r²SCAN+rVV10 with HSE06 band edges run on TlSbTe2 (0001) deposited on Mg4Ta2O9 (0001) finished: valence-band edge of TlSbTe2 above that of Mg4Ta2O9 = 3.85 eV
DFT-r2SCAN run on AlGaAs2 (001) contacted by AuAl2 finished: interface energy = 0.97 J m-2
r²SCAN+rVV10 with HSE06 band edges run on Ta (110)/YTaO4 (−111) (M′-fergusonite type) interface finished: n-type barrier height = 1.69 eV
r²SCAN+rVV10 run on Au2O3 (010) with an InSe (0001) (P-6m2) overlayer finished: work of separation (WoS) = 0.64 J m-2, d_min (film–substrate) = 2.47 Å, interface dipole Δ = -1.59 eV